First-principles data

Task: estimate the harmonic transition-state theory on rev-vdW-DF2 result for CH3C(O)2CHC(CH3)O(a) → CH3C(CH)O(a) + CH3C(O)O(a) on the copper (111) surface (remark: this method missed its lab check on barriers).
Answer: log₁₀ of the forward rate constant k_f (s⁻¹) at 200 °C 9.5, log₁₀ of the forward rate constant k_f (s⁻¹) at 300 °C 10.2, log₁₀ of the forward rate constant k_f (s⁻¹) at 400 °C 10.8 and 300 °C reverse rate constant per site at unit coverages, log10(k/s⁻¹) 0.4

Task: estimate the r2SCAN result for one N atom replacing one O atom in amorphous In-Ga-Zn oxide (In:Ga:Zn atomic ratio 2:1:1) (O site with Ga, Zn and In neighbors at 1.84, 1.86 and 2.14 Å in the pristine host, Fermi level at the CBM, relative to ½N2 and ½O2) (remark: a learned potential made the glass; not checked against measurements, and a related check on crystals missed; a single hole may be bound too weakly; one site in one model).
Answer: E_form, charge state 0 4.48 eV

Q: What does PBEsol give for polar orthorhombic ZrO2 with Te substituting for 3.12% of the cations (mechanically free, single Zr31TeO64 SQS, monodomain, long axis as 1, polarization as 3, sign of P taken from the fluorite reference) (remark: not checked against measurements)?
A: The piezoelectric strain constant d33 is -2.1 pm/V, the piezoelectric strain constant d31 is -2.6 pm/V, the piezoelectric strain constant d32 is -2.8 pm/V, the piezoelectric strain constant d15 is -3.2 pm/V, the piezoelectric strain constant d24 is 9.1 pm/V and the effective thin-film piezoelectric constant d33,f, clamped in plane, along c is -3.87 pm/V.

Q: What does PBEsol ΔSCF on r2SCAN geometries give for the H_i-H_i complex in anatase TiO2 (No. 141) (charge +2, atom: O with 1 H at 0.98 Å and 3 Ti at 2.09 to 2.20 Å, 1.0 Å from the defect) (remark: such values missed their lab check)?
A: The O 1s XPS chemical shift relative to the defect-free host is 1.73 eV.

Q: What does RPBE//rev-vdW-DF2 give for the dissociation of adsorbed RuH2(PF3) into adsorbed RuH(PF3) and H on Ru(0001) (remark: this method puts whole depositions too far uphill; a bond is so stretched that an adsorbate may be little more than its pieces; a ligand is bound by another atom than usual)?
A: The reaction energy E_rxn, non-interacting separate adsorbates is -0.31 eV.

Q: What does PBEsol on rescaled r2SCAN geometries give for a free-standing 0.65 nm diameter [2-1-10] nanowire of VSi2 (P6222) (12 atoms per repeat, as V4Si8, 300 K, current along the wire) (remark: not checked against measurements; partly reconstructed from the ideal cut; functionals differ widely on its moments)?
A: The ballistic conductance G_b with E_F shifted by -0.2 eV is 1.89 G₀, the ballistic conductance G_b with E_F shifted by -0.1 eV is 2.41 G₀, the ballistic conductance G_b with E_F shifted by +0.1 eV is 1.99 G₀ and the ballistic conductance G_b with E_F shifted by +0.2 eV is 2.54 G₀.

Task: estimate the PBEsol result for an isolated Rh adatom on Rh(111) with in-surface Ru at a concentration of 1/4 ML (remark: the added element's arrangement is assumed).
Answer: adatom–Rh bond length (shortest) at the lowest-barrier diffusion transition state 2.40 Å, adatom height at the transition state of the easiest hop, relative to the clean surface's outermost atom 1.92 Å, Bader charge at the saddle point of the lowest-barrier hop 0.00 e and magnitude of the adatom's Hirshfeld spin moment at the transition state of the lowest-barrier hop 0.00 μ_B

Q: What does optB88-vdW on rev-vdW-DF2 geometries give for an ordered monolayer of the thiol C18H38S (R-SH → RS* + ½ H2, R = octadecyl) on pristine (111) facet of Ir (3.93 molecules/nm², 1 per cell) (remark: not checked against measurements; noisy by about 0.05 eV)?
A: The work function of the unfunctionalized surface is 5.77 eV.

Q: What does r2SCAN with HSE06 band edges give for Si_O in B-Ta2O5 (4e Wyckoff site, 2 Ta neighbours, mean distance 1.91 Å) (remark: an unsure finite-size correction)?
A: The zero-phonon line for hole capture in charge state +4 is 3.38 eV, the relaxation energy for hole capture in charge state +4 is 1.54 eV, the ⟨ħω⟩ (h⁺ capture, initial q = +4) is 60 meV, the S (Huang–Rhys, lower bound) for h⁺ capture at q = +4 is 25.7, the classical NMP hole-capture barrier (initial charge state +4) is 0.55 eV and the spectral width of the emission at T = 300 K (h⁺ capture, initial q = +4) is 0.79 eV.

Task: estimate the r2SCAN+rVV10 result for the reaction PH3(g) + H* → PH2* + H2(g) (exchange with a surface group; the two bonds swap partners) at a surface Si atom on H-terminated Si(001)-(2×1) under −1.5% biaxial strain (surface supercell of 2.29 nm²).
Answer: ΔZPE‡ (transition state minus adsorbed state) -0.09 eV, zero-point vibrational energy (ZPVE) correction to the TS energy, relative to the separated reactants -0.05 eV, ZPE correction to the adsorption energy of the unreacted adsorbed state 0.05 eV and zero-point energy correction to the reaction energy from the separated reactants to the separated products -0.10 eV

Task: estimate the ωB97X-D3(BJ) result for gaseous Te(CF3)2⁻ (doublet, anion of: bis(trifluoromethyl)tellurium).
Answer: centre-to-ligand Te–C distance 2.327 Å and angle subtended at Te by two C atoms 146 °

Q: What does HSE06 on r2SCAN+rVV10 geometries give for a freestanding ZrO2 membrane with (010) faces and 6 cation layers, derived from the monoclinic P21/c polymorph (with 1 × (3 O → 2 N) substitution on each surface per 27 Å² cell) (remark: this method missed its lab check; the k-mesh can miss a band edge)?
A: The ionisation energy I from bulk E_v (mean of top and bottom faces) is 8.84 eV.